Q: What does scalar-relativistic ωB97M-V give for the Ir–Au pair (neutral atoms, isolated) (head-on impact, CM-frame energies, lowest electronic state obtained) (remark: not checked against measurements; lacks spin-orbit coupling, which matters here)?
A: The closest-approach distance at 1 eV is 2.019 Å, the closest-approach distance at 3 eV is 1.924 Å, the closest-approach distance at 10 eV is 1.743 Å, the closest-approach distance at 30 eV is 1.523 Å and the closest-approach distance at 100 eV is 1.260 Å.

Task: estimate the scalar-relativistic Hartree-Fock result for the Nb–In pair (neutral atoms, isolated) (head-on impact, CM-frame energies, lowest electronic state obtained) (remark: not checked against measurements).
Answer: closest-approach distance at 1 eV 2.304 Å, closest-approach distance at 3 eV 2.120 Å, closest-approach distance at 10 eV 1.836 Å, closest-approach distance at 30 eV 1.539 Å, closest-approach distance at 100 eV 1.210 Å and closest-approach distance at 300 eV 0.940 Å

Task: estimate the scalar-relativistic MP2 result for the Si–Rb pair (neutral atoms, isolated) (head-on impact, CM-frame energies, lowest electronic state obtained) (remark: not checked against measurements).
Answer: closest-approach distance at 1000 eV 0.512 Å and closest-approach distance at 3000 eV 0.3349 Å

Task: estimate the scalar-relativistic CCSD(T) result for the Cr–Nb pair (neutral atoms, isolated) (head-on impact, CM-frame energies, lowest electronic state obtained) (remark: not checked against measurements).
Answer: closest-approach distance at 30 eV 1.200 Å, closest-approach distance at 100 eV 0.991 Å, closest-approach distance at 300 eV 0.796 Å, closest-approach distance at 1000 eV 0.585 Å and closest-approach distance at 3000 eV 0.4048 Å

Q: What does scalar-relativistic r²SCAN give for the Ti–La pair (neutral atoms, isolated) (head-on impact, CM-frame energies, lowest electronic state obtained) (remark: not checked against measurements; r2SCAN's free Ti atom has a configuration that isn't the lowest in CCSD(T); r2SCAN's free La atom has a configuration that isn't the lowest in CCSD(T))?
A: The closest-approach distance at 1 eV is 1.857 Å, the closest-approach distance at 3 eV is 1.767 Å, the closest-approach distance at 10 eV is 1.601 Å, the closest-approach distance at 30 eV is 1.381 Å and the closest-approach distance at 100 eV is 1.104 Å.

Task: estimate the scalar-relativistic r²SCAN result for the Cr–Sn pair (neutral atoms, isolated) (head-on impact, CM-frame energies, lowest electronic state obtained) (remark: not checked against measurements).
Answer: closest-approach distance at 1000 eV 0.610 Å and closest-approach distance at 3000 eV 0.430 Å

Q: What does scalar-relativistic Hartree-Fock give for an isolated pair of neutral Tc and Pd atoms (lowest electronic state found, head-on collision, by centre-of-mass energy) (remark: not checked against measurements)?
A: The closest-approach distance at 1 eV is 2.097 Å, the closest-approach distance at 3 eV is 1.943 Å, the closest-approach distance at 10 eV is 1.697 Å, the closest-approach distance at 30 eV is 1.418 Å, the closest-approach distance at 100 eV is 1.143 Å and the closest-approach distance at 300 eV is 0.916 Å.

Task: estimate the scalar-relativistic CCSD(T) result for the N–Cs pair (neutral atoms, isolated) (head-on impact, CM-frame energies, lowest electronic state obtained) (remark: not checked against measurements).
Answer: closest-approach distance at 1000 eV 0.4607 Å and closest-approach distance at 3000 eV 0.2954 Å

Q: What does scalar-relativistic PBE0 give for the Zn–Sn pair (neutral atoms, isolated) (head-on impact, CM-frame energies, lowest electronic state obtained) (remark: not checked against measurements)?
A: The closest-approach distance at 1000 eV is 0.631 Å and the closest-approach distance at 3000 eV is 0.4552 Å.

Q: What does scalar-relativistic MP2 give for the K–Sr pair (neutral atoms, isolated) (head-on impact, CM-frame energies, lowest electronic state obtained) (remark: not checked against measurements)?
A: The closest-approach distance at 1000 eV is 0.550 Å.

Task: estimate the scalar-relativistic CCSD(T) result for the Li–Be pair (neutral atoms, isolated) (head-on impact, CM-frame energies, lowest electronic state obtained) (remark: not checked against measurements).
Answer: closest-approach distance at 1000 eV 0.105 Å

Task: estimate the scalar-relativistic r²SCAN result for the Ne–Mn pair (neutral atoms, isolated) (head-on impact, CM-frame energies, lowest electronic state obtained) (remark: not checked against measurements).
Answer: closest-approach distance at 1 eV 1.938 Å, closest-approach distance at 3 eV 1.625 Å, closest-approach distance at 10 eV 1.348 Å, closest-approach distance at 30 eV 1.096 Å, closest-approach distance at 100 eV 0.818 Å and closest-approach distance at 300 eV 0.587 Å

Q: What does scalar-relativistic CCSD(T) give for the Ne–Ca pair (neutral atoms, isolated) (head-on impact, CM-frame energies, lowest electronic state obtained) (remark: not checked against measurements)?
A: The closest-approach distance at 1000 eV is 0.3906 Å and the closest-approach distance at 3000 eV is 0.2376 Å.

Q: What does scalar-relativistic LDA give for the Ta–Ir pair (neutral atoms, isolated) (head-on impact, CM-frame energies, lowest electronic state obtained) (remark: not checked against measurements)?
A: The closest-approach distance at 300 eV is 0.982 Å, the closest-approach distance at 1000 eV is 0.761 Å and the closest-approach distance at 3000 eV is 0.579 Å.

Q: What does scalar-relativistic PBE0 give for an isolated pair of neutral Si and Hf atoms (lowest electronic state found, head-on collision, by centre-of-mass energy) (remark: not checked against measurements)?
A: The closest-approach distance at 300 eV is 0.790 Å, the closest-approach distance at 1000 eV is 0.558 Å and the closest-approach distance at 3000 eV is 0.3892 Å.

Task: estimate the scalar-relativistic PBE0 result for the H–Sb pair (neutral atoms, isolated) (head-on impact, CM-frame energies, lowest electronic state obtained) (remark: not checked against measurements).
Answer: closest-approach distance at 1 eV 1.226 Å, closest-approach distance at 3 eV 1.147 Å, closest-approach distance at 10 eV 0.986 Å, closest-approach distance at 30 eV 0.778 Å, closest-approach distance at 100 eV 0.534 Å and closest-approach distance at 300 eV 0.3573 Å

Task: estimate the scalar-relativistic Hartree-Fock result for an isolated pair of neutral O and Tc atoms (lowest electronic state found, head-on collision, by centre-of-mass energy) (remark: not checked against measurements).
Answer: closest-approach distance at 1 eV 1.449 Å, closest-approach distance at 3 eV 1.384 Å, closest-approach distance at 10 eV 1.218 Å, closest-approach distance at 30 eV 1.035 Å, closest-approach distance at 100 eV 0.826 Å and closest-approach distance at 300 eV 0.644 Å

Task: estimate the scalar-relativistic r²SCAN result for the Ne–Au pair (neutral atoms, isolated) (head-on impact, CM-frame energies, lowest electronic state obtained) (remark: not checked against measurements).
Answer: closest-approach distance at 1 eV 2.041 Å, closest-approach distance at 3 eV 1.766 Å, closest-approach distance at 10 eV 1.488 Å, closest-approach distance at 30 eV 1.249 Å, closest-approach distance at 100 eV 0.984 Å and closest-approach distance at 300 eV 0.750 Å

Task: estimate the scalar-relativistic CCSD(T) result for the Al–La pair (neutral atoms, isolated) (head-on impact, CM-frame energies, lowest electronic state obtained) (remark: not checked against measurements).
Answer: closest-approach distance at 1000 eV 0.552 Å

Q: What does scalar-relativistic MP2 give for the Nb–W pair (neutral atoms, isolated) (head-on impact, CM-frame energies, lowest electronic state obtained) (remark: not checked against measurements; lacks spin-orbit coupling, which matters here)?
A: The closest-approach distance at 100 eV is 1.140 Å.

Task: estimate the scalar-relativistic PBE0 result for an isolated pair of neutral Ni and Pb atoms (lowest electronic state found, head-on collision, by centre-of-mass energy) (remark: not checked against measurements; lacks spin-orbit coupling, which matters here).
Answer: closest-approach distance at 1 eV 1.905 Å, closest-approach distance at 3 eV 1.806 Å, closest-approach distance at 10 eV 1.626 Å, closest-approach distance at 30 eV 1.406 Å, closest-approach distance at 100 eV 1.143 Å and closest-approach distance at 300 eV 0.902 Å

Task: estimate the scalar-relativistic LDA result for the In–Xe pair (neutral atoms, isolated) (head-on impact, CM-frame energies, lowest electronic state obtained) (remark: not checked against measurements).
Answer: closest-approach distance at 1000 eV 0.736 Å and closest-approach distance at 3000 eV 0.530 Å

Task: estimate the scalar-relativistic Hartree-Fock result for the N–P pair (neutral atoms, isolated) (head-on impact, CM-frame energies, lowest electronic state obtained) (remark: not checked against measurements).
Answer: closest-approach distance at 1000 eV 0.3123 Å and closest-approach distance at 3000 eV 0.1816 Å

Q: What does scalar-relativistic Hartree-Fock give for an isolated pair of neutral Ar and Ni atoms (lowest electronic state found, head-on collision, by centre-of-mass energy) (remark: not checked against measurements)?
A: The closest-approach distance at 1000 eV is 0.4951 Å and the closest-approach distance at 3000 eV is 0.330 Å.

Task: estimate the scalar-relativistic ωB97M-V result for an isolated pair of neutral Ni and Nb atoms (lowest electronic state found, head-on collision, by centre-of-mass energy) (remark: not checked against measurements).
Answer: closest-approach distance at 1000 eV 0.601 Å and closest-approach distance at 3000 eV 0.4214 Å

Q: What does scalar-relativistic Hartree-Fock give for the B–Zr pair (neutral atoms, isolated) (head-on impact, CM-frame energies, lowest electronic state obtained) (remark: not checked against measurements)?
A: The closest-approach distance at 1000 eV is 0.3767 Å and the closest-approach distance at 3000 eV is 0.2306 Å.

Q: What does scalar-relativistic r²SCAN give for the F–As pair (neutral atoms, isolated) (head-on impact, CM-frame energies, lowest electronic state obtained) (remark: not checked against measurements)?
A: The closest-approach distance at 1000 eV is 0.4192 Å and the closest-approach distance at 3000 eV is 0.2735 Å.

Task: estimate the scalar-relativistic r²SCAN result for an isolated pair of neutral Y and Au atoms (lowest electronic state found, head-on collision, by centre-of-mass energy) (remark: not checked against measurements).
Answer: closest-approach distance at 1000 eV 0.722 Å and closest-approach distance at 3000 eV 0.527 Å

Task: estimate the scalar-relativistic MP2 result for the Ne–I pair (neutral atoms, isolated) (head-on impact, CM-frame energies, lowest electronic state obtained) (remark: not checked against measurements).
Answer: closest-approach distance at 1 eV 2.229 Å, closest-approach distance at 3 eV 1.911 Å, closest-approach distance at 10 eV 1.554 Å, closest-approach distance at 30 eV 1.254 Å, closest-approach distance at 100 eV 0.980 Å and closest-approach distance at 300 eV 0.746 Å

Q: What does scalar-relativistic ωB97M-V give for the Ti–Y pair (neutral atoms, isolated) (head-on impact, CM-frame energies, lowest electronic state obtained) (remark: not checked against measurements)?
A: The closest-approach distance at 1000 eV is 0.570 Å and the closest-approach distance at 3000 eV is 0.3914 Å.

Q: What does scalar-relativistic Hartree-Fock give for an isolated pair of neutral Si and Cr atoms (lowest electronic state found, head-on collision, by centre-of-mass energy) (remark: not checked against measurements)?
A: The closest-approach distance at 1 eV is 1.994 Å, the closest-approach distance at 3 eV is 1.781 Å, the closest-approach distance at 10 eV is 1.475 Å, the closest-approach distance at 30 eV is 1.192 Å, the closest-approach distance at 100 eV is 0.918 Å and the closest-approach distance at 300 eV is 0.679 Å.

Task: estimate the scalar-relativistic LDA result for an isolated pair of neutral Li and Co atoms (lowest electronic state found, head-on collision, by centre-of-mass energy) (remark: not checked against measurements).
Answer: closest-approach distance at 1 eV 1.362 Å, closest-approach distance at 3 eV 1.212 Å, closest-approach distance at 10 eV 1.000 Å, closest-approach distance at 30 eV 0.810 Å, closest-approach distance at 100 eV 0.599 Å and closest-approach distance at 300 eV 0.4142 Å